Computed values

Q: What does r2SCAN+rVV10 give for a free-standing (111) film of 5 cation layers cut from non-polar orthorhombic (Pbcn) Hf0.5Zr0.5O2 (indexed on a 4.9 × 5.7 × 5.2 Å cell, Hf and Zr in alternate planes, at -1.5% biaxial strain, bare) (remark: not checked against measurements)?
A: The bulk stress σ_xx at the same strain (x along the 7.08 Å in-plane cell edge, tension positive) is -4.90 GPa, the in-plane stress perpendicular to the 7.08 Å cell edge in the bulk crystal at the same strain (tensile positive) is -3.07 GPa and the unsigned in-plane shear stress of the strain-matched bulk in the direction of the 7.08 Å cell edge is 1.21 GPa.